trigonal C6H6IN [P32, No. 145]; r2SCAN+rVV10; electron effective mass in the ab plane: 6.9 m₀; electron effective mass along [001]: 1.8 m₀
monoclinic ZnSbF5 [C2/c, No. 15]; r2SCAN shifted to the HSE06 gap; direct absorption edge (α = 1 μm⁻¹): 5.89 eV; calculated absorption onset energy minus bandgap: 0.00 eV; direct absorption edge (α = 10 μm⁻¹): 6.03 eV; optical absorption coefficient for vertical transitions at a wavelength of 589 nm: 0.00 per μm; ideal solar cell efficiency for a 0.5 μm thick absorber with direct absorption only: 0.0 %